ωB97M-V/C-PCM//B3LYP-D4 gives water attack facilitated by HF(aq) on the SiN_x model cluster Si(NHSiH3)3-NH2 with rupture of the Si–N bond (3 further explicit waters, etchant at 1 mol/L, associative path) (remark: this method missed its lab check; the change with temperature is unreliable; another of the molecules may react from a side branch more easily; ωB97M-V's Si-N barriers are far below those from measured etch rates) a log10 of the pseudo-first-order Eyring rate constant per bond in s⁻¹ at 80 °C and 1 mol/L etchant of 4.4.
RPBE+D4 predicts that S diffusion in Cu (bulk) (remark: the same calculation in r2SCAN missed its lab check) has a migration energy of the S–vacancy pair on Cu sites of 0.75 eV.
DFT (r2SCAN) gives the V_Si–C complex in ZrSi2 (Cmcm) (the lowest of the inequivalent Si sites, C next to 2 Si) a shortest C-Si interatomic distance of 2.01 angstrom and an off-centre distance of carbon from the closest ideal silicon site (vacated) of 0.34 angstrom.
B3LYP-D4/C-PCM predicts that the aqueous cleavage of the Si-Ge bond of SiH(OH)2-GeH3 (a cluster model of SiGe) by NH2O⁻ (3 further explicit waters, etchant at 1 mol/L, associative path) (remark: this method missed its lab check; ωB97M-V's barriers for Ge and SiGe are far above those from measured etch rates) has a rise in G at 25 °C evaluated between the same two points as the ωB97M-V barrier of 56.7 kJ/mol.
DFT (r2SCAN) predicts that a Ni-for-Y substitution in YAG (Y3Al5O12) (remark: this charge state isn't settled) has a shortest Ni–O bond length, q = 0 of 2.10 angstrom and a nickel displacement from the lattice site in the 0 charge state of 0.40 angstrom.
RPBE//r²SCAN+rVV10 gives Si(111)-(2×2) adatom/rest-atom model + 3.9 HCl/nm² (adsorbed on the bare surface) (1.53 nm² cell) (remark: a rebuilt layer, which a real surface needn't reach; r2SCAN+rVV10 missed its lab check on level shifts) a vacuum-level shift ΔE_vac from the unmodified surface, with the slab-interior potential as reference of 0.35 eV.
DFT (r2SCAN) predicts that an O atom (bonded to 2 In and 2 Ga; 3.13 Å from the defect) at an O vacancy holding one H (charge -1; as H on metal; the missing O was bonded to 3 In; nearest metals In at 1.7 Å, In at 1.7 Å, In at 2.2 Å, Zn at 3.1 Å and Zn at 3.3 Å) in a-InGaZnO4 at a low density of 4.75 g/cm³ (remark: not checked against measurements; a learned potential made the glass; it may ionize in a larger cell; metals trap two of the electrons, and in HSE06 such forms are almost never as stable as charge +1; without the cell's charged background, about 0.2 eV higher per unit of positive charge; with the core hole its sign may differ) has a ΔE_B(O 1s, initial state) with respect to the pristine-film O average of -0.26 eV and a ΔE_B(O 1s, initial state) with respect to the same site in the defect-free cell of 0.12 eV.
ωB97X-D3(BJ) predicts that the transition state of the gas-phase abstraction Co(acac)2 + O → Co(CH3C(O)CHC(CH2)O)(acac) + OH (quartet path; acac: acetylacetonate) has a magnitude of ν_imag of 2185 cm⁻¹, a r_Co–O (extra reactant–reactant bond) of 1.75 angstrom, a Mayer bond order of the additional Co–O bond between the two reactants of 1.11, a total Hirshfeld charge of the reactant 1 fragment of 0.26 e and a N_α − N_β on the first reactant fragment of 2.32.
DFT (r2SCAN) gives a Si dangling bond (backed by three Si) with Sb in place of the Si near the interface of HfO2 on Si(001) (0.6 Å into the Si from interface 1, the upper (001) face of Si against HfO2) (remark: one site in one model; not checked against measurements) a passivation reaction energy (negative if exothermic) exchanging atoms with rhombohedral Sb and Si (Fermi level at mid-gap of Si) of -0.97 eV.
PBEsol on r²SCAN geometries gives Au on Mo's site in Mo3Al (Pm-3n) (rich limits set by the pure elements or spontaneous vacancies, ignoring other compounds) (remark: not checked against measurements) an Au impurity formation energy in the Mo-rich limit, referenced to bulk Au of 1.72 eV and an Au impurity formation energy in the Al-rich limit, referenced to bulk Au of 1.40 eV.
r²SCAN+rVV10 on rev-vdW-DF2 geometries predicts that an ordered monolayer of the amine C12H27N (R-NH2 → RNH2*, R = dodecyl) on bare RuO2(110) (5.1 molecules per nm², 2 per cell) (remark: not checked against measurements; r2SCAN+rVV10's magnetism here may be an artefact; not every molecule is bonded to the surface; without spin, though the layer may be magnetic) has a reaction energy per molecule relative to the uncoated surface and gas-phase molecules (negative = favorable) of -2.32 eV.
DFT (PBEsol) gives Be/Sn co-substituted wurtzite AlN with cation-site fractions of 4.17% Be and 4.17% Sn (stress-free, one quasi-random Al44Be2Sn2N48 cell, uniform polarization reversal through the layered hexagonal structure) (remark: the same calculation in r2SCAN+rVV10 missed its lab check; real films switch at far lower fields) an intrinsic coercive field for forward switching, from the steepest slope of the energy path of 27.0 MV/cm and a backward intrinsic coercive field (maximum-slope estimate from the switching path) of 27.4 MV/cm.